Computed values

We ran scalar-relativistic CCSD(T) on an isolated pair of neutral Ar and Re atoms (lowest electronic state found, classical scattering by the repulsive part of the potential, by centre-of-mass energy) (remark: not checked against measurements) and found that its momentum-transfer cross section (at 100 eV) is 4.26 Å², its momentum-transfer cross section (at 300 eV) is 2.63 Å² and its momentum-transfer cross section (at 1000 eV) is 1.42 Å². We ran scalar-relativistic CCSD(T) on the nitrogen–molybdenum neutral-atom pair in isolation (energy: CM frame, scattering: classical, potential: repulsive part, state: lowest found) (remark: not checked against measurements) and found that its momentum-transfer cross section (at 100 eV) is 2.44 Å², its momentum-transfer cross section (at 300 eV) is 1.52 Å² and its momentum-transfer cross section (at 1000 eV) is 0.742 Å². We ran scalar-relativistic PBE0 on the niobium–tellurium neutral-atom pair in isolation (energy: CM frame, scattering: classical, potential: repulsive part, state: lowest found) (remark: not checked against measurements) and found that its momentum-transfer cross section (at 100 eV) is 5.59 Å², its momentum-transfer cross section (at 300 eV) is 3.48 Å², its momentum-transfer cross section (at 1000 eV) is 1.90 Å² and its momentum-transfer cross section (at 3000 eV) is 1.03 Å². When the fluorine–molybdenum neutral-atom pair in isolation (energy: CM frame, scattering: classical, potential: repulsive part, state: lowest found) is calculated with scalar-relativistic MP2 (remark: not checked against measurements), the momentum-transfer cross section (at 100 eV) is 2.67 Å², the momentum-transfer cross section (at 300 eV) is 1.63 Å² and the momentum-transfer cross section (at 1000 eV) is 0.850 Å². We ran scalar-relativistic PBE0 on the aluminum–indium neutral-atom pair in isolation (energy: CM frame, scattering: classical, potential: repulsive part, state: lowest found) (remark: not checked against measurements) and found that its momentum-transfer cross section (at 100 eV) is 3.79 Å², its momentum-transfer cross section (at 300 eV) is 2.31 Å², its momentum-transfer cross section (at 1000 eV) is 1.15 Å² and its momentum-transfer cross section (at 3000 eV) is 0.549 Å². We ran scalar-relativistic r²SCAN on the nitrogen–magnesium neutral-atom pair in isolation (energy: CM frame, scattering: classical, potential: repulsive part, state: lowest found) (remark: not checked against measurements) and found that its momentum-transfer cross section (at 100 eV) is 1.75 Å², its momentum-transfer cross section (at 300 eV) is 0.878 Å², its momentum-transfer cross section (at 1000 eV) is 0.373 Å² and its momentum-transfer cross section (at 3000 eV) is 0.135 Å². When an isolated pair of neutral Fe and Ba atoms (lowest electronic state found, classical scattering by the repulsive part of the potential, by centre-of-mass energy) is calculated with scalar-relativistic LDA (remark: not checked against measurements), the momentum-transfer cross section (at 100 eV) is 4.08 Å², the momentum-transfer cross section (at 300 eV) is 2.68 Å², the momentum-transfer cross section (at 1000 eV) is 1.51 Å² and the momentum-transfer cross section (at 3000 eV) is 0.802 Å². We ran scalar-relativistic r²SCAN on the cobalt–mercury neutral-atom pair in isolation (energy: CM frame, scattering: classical, potential: repulsive part, state: lowest found) (remark: not checked against measurements) and found that its momentum-transfer cross section (at 100 eV) is 4.62 Å², its momentum-transfer cross section (at 300 eV) is 2.90 Å², its momentum-transfer cross section (at 1000 eV) is 1.63 Å² and its momentum-transfer cross section (at 3000 eV) is 0.913 Å². We ran scalar-relativistic CCSD(T) on the nitrogen–tin neutral-atom pair in isolation (energy: CM frame, scattering: classical, potential: repulsive part, state: lowest found) (remark: not checked against measurements) and found that its momentum-transfer cross section (at 100 eV) is 2.94 Å², its momentum-transfer cross section (at 300 eV) is 1.69 Å², its momentum-transfer cross section (at 1000 eV) is 0.829 Å² and its momentum-transfer cross section (at 3000 eV) is 0.369 Å². We ran scalar-relativistic PBE0 on an isolated pair of neutral K and Pb atoms (lowest electronic state found, classical scattering by the repulsive part of the potential, by centre-of-mass energy) (remark: not checked against measurements) and found that its momentum-transfer cross section (at 100 eV) is 5.02 Å², its momentum-transfer cross section (at 300 eV) is 3.00 Å², its momentum-transfer cross section (at 1000 eV) is 1.60 Å² and its momentum-transfer cross section (at 3000 eV) is 0.822 Å². We ran scalar-relativistic r²SCAN on an isolated pair of neutral F and Cd atoms (lowest electronic state found, classical scattering by the repulsive part of the potential, by centre-of-mass energy) (remark: not checked against measurements) and found that its momentum-transfer cross section (at 100 eV) is 3.11 Å², its momentum-transfer cross section (at 300 eV) is 1.83 Å², its momentum-transfer cross section (at 1000 eV) is 0.917 Å² and its momentum-transfer cross section (at 3000 eV) is 0.425 Å². When the yttrium–palladium neutral-atom pair in isolation (energy: CM frame, scattering: classical, potential: repulsive part, state: lowest found) is calculated with scalar-relativistic ωB97M-V (remark: not checked against measurements), the momentum-transfer cross section (at 100 eV) is 4.60 Å², the momentum-transfer cross section (at 300 eV) is 3.03 Å², the momentum-transfer cross section (at 1000 eV) is 1.76 Å² and the momentum-transfer cross section (at 3000 eV) is 0.928 Å².